{"compound": "hydroxylated anatase TiO2(001) surface (4.7 terminal OH/nm²)", "system": "C atom (bonded to H, N and C; one of 2 alike) of intact adsorbed pyridine, coverage 0.78 per nm²", "method": "PBEsol ΔSCF on r²SCAN+rVV10 geometries", "remark": "not checked against measurements; the real surface's full reconstruction is left out", "core-level C 1s binding-energy shift (relative to C bonded to H, N and C in gaseous pyridine) [eV]": -0.19}
{"compound": "hydroxylated wurtzite ZnO(0001), with 5.6 bridging OH per nm²", "system": "C atom (in C4H10Al; bonded to 2 H, C and Al; C-C 1.54 Å, C-Al 2.07 Å) of reacted AlEt3 (split into C4H10Al (on O) and C2H5 (on Zn)), coverage 0.92 per nm²", "method": "PBEsol ΔSCF on r²SCAN+rVV10 geometries", "remark": "not checked against measurements; the slab has an unscreened polarization field; other products may be lower", "core-level C 1s binding-energy shift (relative to C bonded to 2 H, C and Al in gaseous AlEt3) [eV]": -2.22}
{"compound": "bare bixbyite In2O3(111)", "system": "C atom (bonded to H and 2 C) of intact adsorbed hexafluoroacetylacetone (enol), coverage 0.56 per nm²", "method": "r²SCAN ΔSCF on r²SCAN+rVV10 geometries", "remark": "not checked against measurements", "core-level C 1s binding-energy shift (relative to C bonded to H and 2 C in gaseous Hhfac) [eV]": -2.40, "initial-state part of the C 1s shift (relative to C bonded to H and 2 C in gaseous Hhfac) [eV]": -0.96, "final-state (screening) part of the C 1s shift (relative to C bonded to H and 2 C in gaseous Hhfac) [eV]": -1.44}
{"compound": "bare monoclinic-phase HfO2 (001) substrate", "system": "C atom (bonded to 3 H and C; one of 2 alike) of intact adsorbed acetylacetone (enol), coverage 0.95 per nm²", "method": "PBEsol ΔSCF on r²SCAN+rVV10 geometries", "remark": "not checked against measurements; the surface is metastable, as it has a lower form; at best metastable, as a reacted form is lower; a bond of the surface opens", "core-level C 1s binding-energy shift (relative to C bonded to 3 H and C in gaseous Hacac, a mean over 2 such atoms) [eV]": -0.94}
{"compound": "bare (111)-oriented copper surface", "system": "C atom (in C8H13Pt; bonded to 3 C and Pt) of the adsorbed product of the step Pt(MeCp)Me3 → Pt(MeCp)Me2* + Me*, coverage 1.14 per nm²", "method": "r²SCAN ΔSCF on r²SCAN+rVV10 geometries", "remark": "not checked against measurements; the product may have lower forms", "core-level C 1s binding-energy shift (relative to C bonded to 3 C and Pt in gaseous Pt(MeCp)Me3, after adding the adsorbate-free surface's work function) [eV]": -0.71, "initial-state part of the C 1s shift (relative to C bonded to 3 C and Pt in gaseous Pt(MeCp)Me3, after adding the adsorbate-free surface's work function) [eV]": 1.30, "final-state (screening) part of the C 1s shift (relative to C bonded to 3 C and Pt in gaseous Pt(MeCp)Me3, after adding the adsorbate-free surface's work function) [eV]": -2.01}
{"compound": "dried amorphous SiO2 surface with strained, exposed Si and a free OH density of 1.4 nm⁻²", "system": "C atom (in C4H13N2Si; bonded to 3 H and N; one of 4 alike) of reacted SiH(NMe2)3 (split into C4H13N2Si (on O) and C2H6N (on Si)), coverage 0.69 per nm²", "method": "r²SCAN ΔSCF on r²SCAN+rVV10 geometries", "remark": "not checked against measurements; one small patch, and a learned potential made the glass; the surface is metastable, as it has a lower form; other products may be lower", "core-level C 1s binding-energy shift (relative to C bonded to 3 H and N in gaseous SiH(NMe2)3) [eV]": 0.19}
{"compound": "bare, unpassivated (10-10) GaN", "system": "C atom (bonded to H, 2 C and Pt) of intact adsorbed Pt(MeCp)Me3, coverage 1.01 per nm²", "method": "HSE06 ΔSCF on r²SCAN+rVV10 geometries", "remark": "not checked against measurements; partly dissociated, with a bond stretched by over 18%; at best metastable, as a reacted form is lower", "core-level C 1s binding-energy shift (relative to C bonded to H, 2 C and Pt in gaseous Pt(MeCp)Me3, 1.43, 1.43 and 2.33 Å from its heavy neighbours) [eV]": -0.92}
{"compound": "gaseous trimethylborane (BMe3)", "system": "C atom (bonded to 3 H and B; one of 3 alike), isolated molecule", "method": "CCSD(T) with a fixed core hole on r²SCAN+rVV10 geometries", "core-level C 1s binding-energy shift (relative to C bonded to 4 H in gaseous CH4) [eV]": -0.94}
{"compound": "bare bixbyite Y2O3(111)", "system": "C atom (in C2H5S; bonded to 3 H and C) of reacted EtSH (split into C2H5S (on Y) and H (on O)), coverage 0.52 per nm²", "method": "r²SCAN ΔSCF on r²SCAN+rVV10 geometries", "remark": "not checked against measurements; other products may be lower", "core-level C 1s binding-energy shift (relative to C bonded to 3 H and C in gaseous EtSH) [eV]": -1.13, "initial-state part of the C 1s shift (relative to C bonded to 3 H and C in gaseous EtSH) [eV]": -0.05, "final-state (screening) part of the C 1s shift (relative to C bonded to 3 H and C in gaseous EtSH) [eV]": -1.08}
{"compound": "bare θ-TaN(0001), ending in Ta", "system": "C atom (in C2H3O; bonded to O and C, and to 3 Ta of the surface) of reacted acetic acid (split into C2H3O (on Ta), O (on Ta) and H (on Ta)), coverage 1.12 per nm²", "method": "RPBE ΔSCF on r²SCAN+rVV10 geometries", "remark": "not checked against measurements; the surface is metastable, as it has a lower form; other products may be lower", "core-level C 1s binding-energy shift (relative to C bonded to 2 O and C in gaseous AcOH, after adding the adsorbate-free surface's work function) [eV]": -5.08}
{"compound": "AlN(10-10) with one NH2 adsorbed at each top-layer Al site and one H at each top-layer N site", "system": "C atom (bonded to 3 H and Al; C-Al 1.97 Å) of intact adsorbed AlMe3, coverage 1.08 per nm²", "method": "r²SCAN ΔSCF on r²SCAN+rVV10 geometries", "remark": "not checked against measurements", "core-level C 1s binding-energy shift (relative to C bonded to 3 H and Al in gaseous AlMe3) [eV]": -2.41, "initial-state part of the C 1s shift (relative to C bonded to 3 H and Al in gaseous AlMe3) [eV]": -1.51, "final-state (screening) part of the C 1s shift (relative to C bonded to 3 H and Al in gaseous AlMe3) [eV]": -0.90}
{"compound": "clean surface of Al2O3 in the amorphous phase", "system": "C atom (bonded to 3 H and C) of intact adsorbed EtOH, coverage 0.90 per nm²", "method": "PBEsol ΔSCF on r²SCAN+rVV10 geometries", "remark": "not checked against measurements; one small patch, and a learned potential made the glass; at best metastable, as a reacted form is lower", "core-level C 1s binding-energy shift (relative to C bonded to 3 H and C in gaseous EtOH) [eV]": 0.39}
{"compound": "SiO2 on the polar faces of 4H-SiC", "system": "C atom (bonded to 1 C at 1.56 Å and 3 Si at 1.91 to 1.94 Å; 1.7 Å from the defect's centre; 6.3 Å into the 4H-SiC from the interface at the Si face (0001) of 4H-SiC) at a Si vacancy (charge +1; spin moment 1 μB; 5.8 Å into the 4H-SiC from the interface at the Si face (0001) of 4H-SiC) in a stack", "method": "PBEsol ΔSCF on HSE06 geometries", "remark": "atoms' shifts narrowly missed their lab check; one small model of the interface; the mean of any spin-split line; atoms move off their sites", "core-level C 1s binding-energy shift (relative to the mean line inside the 4H-SiC without the defect) [eV]": 0.99}
{"compound": "bare monoclinic-phase ZrO2 (-111) substrate", "system": "C atom (in C2H6ClSi; bonded to 3 H and Si; one of 2 alike) of reacted SiMe2Cl2 (split into C2H6ClSi (on O and Zr) and Cl (on Zr)), coverage 0.75 per nm²", "method": "PBEsol ΔSCF on r²SCAN+rVV10 geometries", "remark": "not checked against measurements; other products may be lower", "core-level C 1s binding-energy shift (relative to C bonded to 3 H and Si in gaseous SiMe2Cl2) [eV]": -0.94}
{"compound": "bare (0001)-oriented ruthenium surface", "system": "C atom (bonded to H, O and 2 C; C-O 1.42 Å, C-C 1.52 Å) of intact adsorbed Hf(OiPr)4, coverage 0.63 per nm²", "method": "r²SCAN ΔSCF on r²SCAN+rVV10 geometries", "remark": "not checked against measurements; a charge-transfer final state, so the main line may lie higher", "core-level C 1s binding-energy shift (relative to C bonded to H, O and 2 C in gaseous Hf(OiPr)4, after adding the adsorbate-free surface's work function) [eV]": -0.33, "final-state (screening) part of the C 1s shift (relative to C bonded to H, O and 2 C in gaseous Hf(OiPr)4, after adding the adsorbate-free surface's work function) [eV]": -1.50}
{"compound": "bare Ti(0001)", "system": "C atom (in C4H10NSi; bonded to 3 H and N; one of 2 alike) of reacted SiMe2(NMe2)2 (split into C4H10NSi (on Ti), 2 × H (on Ti) and C2H6N (on Ti)), coverage 0.84 per nm²", "method": "r²SCAN ΔSCF on r²SCAN+rVV10 geometries", "remark": "not checked against measurements; other products may be lower; the hole is probably overscreened in this small cell; a charge-transfer final state, so the main line may lie higher", "core-level C 1s binding-energy shift (relative to C bonded to 3 H and N in gaseous SiMe2(NMe2)2, after adding the adsorbate-free surface's work function) [eV]": -0.39, "final-state (screening) part of the C 1s shift (relative to C bonded to 3 H and N in gaseous SiMe2(NMe2)2, after adding the adsorbate-free surface's work function) [eV]": -1.82}